Calculations on a Ga atom (bonded to 5 O; 2.44 Å from the defect) at an O vacancy holding two H (charge +2; as one H on metal and a hydroxyl; the missing O was bonded to 3 Ga; nearest metals Ga at 1.9 Å, Ga at 2.3 Å, Ga at 2.5 Å, Ga at 2.7 Å and Ga at 2.9 Å) in am-Ga2O3 with LAK on r2SCAN geometries (remark: such values missed their lab check; a learned potential made the glass) yield a ⁷¹Ga NMR quadrupolar coupling parameter C_Q of -5.5 MHz.
With LAK on r2SCAN geometries, we obtain for a Ga atom (bonded to 4 O at 1.82 to 1.89 Å) in amorphous In-Ga-O with In:Ga = 3:1 (defect-free, melt-quenched sample 8) (remark: such values missed their lab check; a learned potential made the glass) a ⁷¹Ga NMR quadrupolar coupling parameter C_Q of -20.9 MHz.
Calculations on a Ga atom (bonded to 5 O; 3.88 Å from the defect) at interstitial H (charge +1; as a hydroxyl; nearest metals Ga at 2.2 Å, Ga at 2.5 Å, In at 2.6 Å, Ga at 2.8 Å and Ga at 3.0 Å) in amorphous In-Ga-O with In:Ga = 1:5 with HSE06 on r2SCAN geometries (remark: such values missed their lab check; a learned potential made the glass) yield a ⁷¹Ga NMR quadrupolar coupling parameter C_Q of 25.4 MHz.
Calculations on a Ga atom (bonded to 4 O; 3.02 Å from the defect) at an O vacancy holding two H (charge +2; as one H on metal and a hydroxyl; the missing O was bonded to 2 Ga and 1 Zn; nearest metals Ga at 1.9 Å, Ga at 2.2 Å, Zn at 2.6 Å, Ga at 3.0 Å and Ga at 3.6 Å) in non-crystalline In–Ga–Zn oxide with [In]:[Ga]:[Zn] = 1:4:1 with LAK on r2SCAN geometries (remark: such values missed their lab check; a learned potential made the glass) yield a ⁷¹Ga NMR quadrupolar coupling parameter C_Q of -10.9 MHz.
Calculations on a Ga atom (bonded to 4 O; 3.43 Å from the defect) at interstitial H (charge +1; as a hydroxyl; nearest metals Zn at 2.3 Å, Zn at 2.5 Å, Zn at 2.8 Å, Ga at 3.1 Å and Zn at 3.1 Å) in non-crystalline In–Ga–Zn oxide with [In]:[Ga]:[Zn] = 3:1:2 with HSE06 on r2SCAN geometries (remark: such values missed their lab check; a learned potential made the glass) yield a ⁷¹Ga NMR quadrupolar coupling parameter C_Q of 13.8 MHz.
With HSE06 on r2SCAN geometries, we obtain for a Ga atom (with a share of the trapped electrons; neighbours O at 1.89, 1.89, 2.02 and 2.16 Å; nearest metal In at 2.72 Å; 1.71 Å from the defect) at an O vacancy holding one H (charge -1; as H on metal; the missing O was bonded to 1 In and 3 Ga; nearest metals In at 1.5 Å, Ga at 1.7 Å, Ga at 2.1 Å, Ga at 2.7 Å and Ga at 3.0 Å) in amorphous In-Ga-O with In:Ga = 1:1 (remark: such values missed their lab check; a learned potential made the glass; metals trap two of the electrons, and in HSE06 such forms are almost never as stable as charge +1; includes a lasting rearrangement of the glass) a ⁷¹Ga NMR quadrupolar coupling parameter C_Q of -18.3 MHz and a quadrupole asymmetry parameter η of 0.70.
Calculations on a Ga atom (bonded to 5 O; 3.55 Å from the defect) at an O vacancy with one H 3.5 Å away (charge -1; as H on metal; the missing O was bonded to 2 Ga and 1 Zn; the metals nearest to the vacant site are Ga at 1.3 Å, Ga at 1.8 Å, Zn at 2.1 Å, Ga at 3.2 Å and Ga at 3.5 Å) in amorphous Ga-Zn-O with Ga:Zn = 2:1 with HSE06 on r2SCAN geometries (remark: such values missed their lab check; a learned potential made the glass; metals trap two of the electrons) yield a ⁷¹Ga NMR quadrupolar coupling parameter C_Q of -24.7 MHz.
Calculations on a Ga atom (bonded to 4 O; 3.99 Å from the defect) at an O vacancy (charge 0; the missing O was bonded to 2 In, 1 Ga and 1 Zn; nearest metals In at 1.7 Å, Ga at 1.8 Å, Zn at 2.2 Å, In at 2.4 Å and In at 3.4 Å) in non-crystalline In–Ga–Zn oxide with [In]:[Ga]:[Zn] = 3:2:1 with LAK on r2SCAN geometries (remark: such values missed their lab check; a learned potential made the glass) yield a ⁷¹Ga NMR quadrupolar coupling parameter C_Q of 11.2 MHz.
Calculations on a Ga atom (bonded to 5 O; 2.54 Å from the defect) at an O vacancy with one H 2.8 Å away (charge -1; as H on metal; the missing O was bonded to 2 In and 2 Ga; the metals nearest to the vacant site are In at 1.8 Å, Ga at 1.9 Å, In at 2.2 Å, Ga at 2.5 Å and Ga at 3.6 Å) in amorphous In-Ga-O with In:Ga = 2:1 with r2SCAN meta-GGA (remark: such values missed their lab check; a learned potential made the glass; metals trap two of the electrons, and in HSE06 such forms are almost never as stable as charge +1; includes a lasting rearrangement of the glass) yield a ⁷¹Ga NMR quadrupolar coupling parameter C_Q of 20.1 MHz and a quadrupole asymmetry parameter η of 0.40.
Calculations on a Ga atom (bonded to 5 O; 2.93 Å from the defect) at an O vacancy holding one H (charge -1; as H on metal; the missing O was bonded to 3 Ga; nearest metals Ga at 1.9 Å, Ga at 2.2 Å, Ga at 2.5 Å, Ga at 2.5 Å and Ga at 2.9 Å) in amorphous In-Ga oxide (In:Ga = 1:2) with r2SCAN meta-GGA (remark: such values missed their lab check; a learned potential made the glass; metals trap two of the electrons, and in HSE06 such forms are almost never as stable as charge +1; includes a lasting rearrangement of the glass) yield a ⁷¹Ga NMR quadrupolar coupling parameter C_Q of 12.0 MHz and a quadrupole asymmetry parameter η of 0.65.
With r2SCAN meta-GGA, we obtain for a Ga atom (bonded to 4 O; 3.28 Å from the defect) at an O vacancy with one H 3.4 Å away (charge -1; as H on metal; the missing O was bonded to 3 In and 1 Ga; the metals nearest to the vacant site are Ga at 1.5 Å, Zn at 1.9 Å, Ga at 2.2 Å, Zn at 3.2 Å and Ga at 3.3 Å) in am-InGaZnO4 (remark: such values missed their lab check; a learned potential made the glass; metals trap two of the electrons, and in HSE06 such forms are almost never as stable as charge +1) a ⁷¹Ga NMR quadrupolar coupling parameter C_Q of 11.6 MHz and a quadrupole asymmetry parameter η of 0.45.
With r2SCAN meta-GGA, we obtain for a Ga atom (bonded to 4 O; 2.59 Å from the defect) at interstitial H (charge +1; as a hydroxyl; nearest metals Ga at 2.4 Å, Ga at 2.5 Å, Ga at 2.6 Å, Zn at 2.9 Å and Zn at 3.1 Å) in amorphous Ga-Zn-O with Ga:Zn = 1:1 (remark: such values missed their lab check; a learned potential made the glass; includes a lasting rearrangement of the glass) a ⁷¹Ga NMR quadrupolar coupling parameter C_Q of -14.8 MHz and a quadrupole asymmetry parameter η of 0.81.
With LAK on r2SCAN geometries, we obtain for a Ga atom (bonded to 4 O at 1.81 to 1.85 Å) in non-crystalline In–Ga–Zn oxide with [In]:[Ga]:[Zn] = 2:1:3 (defect-free, melt-quenched sample 4) (remark: such values missed their lab check; a learned potential made the glass) a ⁷¹Ga NMR quadrupolar coupling parameter C_Q of 13.7 MHz.
With LAK on r2SCAN geometries, we obtain for a Ga atom (bonded to 4 O at 1.80 to 1.90 Å) (the higher in coupling of 2 such) in amorphous Ga-Zn-O with Ga:Zn = 5:1 (defect-free, melt-quenched sample 3) (remark: such values missed their lab check; a learned potential made the glass) a ⁷¹Ga NMR quadrupolar coupling parameter C_Q of 17.7 MHz.
Calculations on a Ga atom (bonded to 5 O at 1.86 to 2.10 Å) in amorphous In-Ga-Zn oxide (In:Ga:Zn = 1:3:2) (defect-free, quenched sample 6) with LAK on r2SCAN geometries (remark: such values missed their lab check; a learned potential made the glass) yield a ⁷¹Ga NMR quadrupolar coupling parameter C_Q of -16.7 MHz.
Calculations on a Ga atom (bonded to 4 O at 1.82 to 1.90 Å) in amorphous Ga-Zn oxide (Ga:Zn = 1:2) (defect-free, quenched sample 4) with r2SCAN with semicore states (remark: such values missed their lab check; a learned potential made the glass) yield a ⁷¹Ga NMR quadrupolar coupling parameter C_Q of 23.2 MHz.
With HSE06 on r2SCAN geometries, we obtain for a Ga atom (neighbours O at 1.82, 1.82, 1.85 and 1.88 Å; nearest metal Zn at 2.95 Å; 2.29 Å from the defect) at interstitial H (charge +1; as a hydroxyl; nearest metals Ga at 2.3 Å, Ga at 2.5 Å, Ga at 2.5 Å, Ga at 2.9 Å and Zn at 3.0 Å) in non-crystalline In–Ga–Zn oxide with [In]:[Ga]:[Zn] = 2:3:1 (remark: such values missed their lab check; a learned potential made the glass; includes a lasting rearrangement of the glass) a ⁷¹Ga NMR quadrupolar coupling parameter C_Q of -20.4 MHz and a quadrupole asymmetry parameter η of 0.42.